Simulation summary

compound	space group	system	theory	remark	result	experiment
lithium hydroxide (LiOH)	P4/nmm, No. 129	2D form, 3 layers	r2SCAN+D3(BJ)	-	ionization energy 5.2 eV	-
Al6CuAg	Pmmm, No. 47	-	DFT (PBE)	-	unit cell dimension a 2.848 Å; b 5.716 Å; c 7.832 Å	-
Sb8PTe11	-	2D form	DFT-LDA	-	E_vac − EF 5.2 eV	-
Ga2AlIn2As5	P1, No. 1	-	DFT (PBEsol)	-	calculated bandgap 0.4 eV	-
AlPtCoTi	Pmmm, No. 47	-	DFT (PBE)	-	bulk modulus K 164 GPa	-
ordered Zr0.8Ti0.2C	C2/m, No. 12	-	DFT (PBE)	doubtful	electronic DOS in a window of about ±0.4 eV centered on the Fermi energy 0.148 states/eV per atom	-
Ge2BiSbTe5	Cm, No. 8	-	PET-MAD-S 1.6 (machine-learned potential)	without LO-TO splitting	maximum zone-center phonon frequency (no LO-TO splitting) 165 cm^-1	-
Mo2Nb	Fmmm, No. 69	-	r2SCAN meta-GGA	-	electronic DOS in a window of about ±0.2 eV centered on the Fermi energy 0.496 states/eV per atom; Fermi-surface average of vF 8.337 10⁵ m/s	-
ordered MoS1.5Se0.5	Cm, No. 8	-	rev-vdW-DF2	-	mean interlayer d-spacing 6.242 Å	-
Bi3SbSeTe5	Cm	sheet, 1 layer	DFT-LDA	doubtful: it includes the strain energy of another functional's geometry	enthalpy of formation -0.1 eV/atom	-
ordered Ga0.5Al0.5Sb	R3m, No. 160	(11-20) face, 6.6 Å film	DFT-LDA	-	E_vac − EF 4.9 eV	-
Tl2KCsO2	P-1, No. 2	neutral vacant potassium site, 36-atom cell, from the pure elements	PET-OMat-S (machine-learned potential)	-	E_form 1.5 eV	-
GaCo3Ti2	P63/mmc, No. 194	-	r2SCAN meta-GGA	-	electronic DOS in a window of about ±0.4 eV centered on the Fermi energy 1.151 states/eV per atom	-
ordered In0.5Al1.5O3	R3, No. 146	-	GW (G₀W₀@PBE)	-	calculated bandgap 5.6 eV	-
CoPtSi2	Pmc21	(010) surface, 5.9 Å film	PET-OMat-S (machine-learned potential)	-	γ_surf 1.9 J m-2	-
indium monosulfide (InS)	P63/mmc, No. 194	2D form, 3 layers	HSE06@PBE	-	calculated bandgap 1.9 eV	bulk InS (orthorhombic, Pnnm): band gap = 2.07 eV (4.2 K)
Pb2Ge2SeS2Te3	Cm, No. 8	-	r2SCAN meta-GGA	doubtful: it includes the strain energy of another functional's geometry	enthalpy of formation -0.1 eV/atom	-
Be4Mg2P3N	Cm, No. 8	-	PET-OMAD-S (machine-learned potential)	-	maximum phonon frequency at Γ (simulation cell) 682.1 cm^-1; MgBe2N2–MgBe2P2 mixing energy (P-3m1 endmembers as reference) 159.5 meV atom⁻¹	-
1T-palladium ditelluride	-	neutral vacant tellurium site, 27-atom cell	DFT (PBEsol)	-	mean radial shift ⟨Δr⟩ of the defect's first neighbours (negative if inward) 0.121 Å; largest atomic shift in the host crystal 0.184 Å	-
ordered ZnS0.8Se0.2	Imm2, No. 44	(100) face, 3.8 Å film	r2SCAN meta-GGA	-	electron affinity χ 3.0 eV	-
alpha-CdSO4	Pmn21	-	PBE0@PBE	-	calculated bandgap 5.7 eV	-
AlIn5N4As2	Cm, No. 8	-	DFT (PBEsol)	-	unit cell dimension a 6.412 Å; b 11.23 Å; c 6.443 Å	-
rutile HfO2	P42/mnm	(100) surface, 7.2 Å film	DFT (PBE)	-	electron affinity χ 3.6 eV	HfO2 (phase not stated): electron affinity = 2.7 eV
La5Ca	C2/m, No. 12	-	BLYP	doubtful: it includes the strain energy of another functional's geometry	enthalpy of formation 0.0 eV/atom	-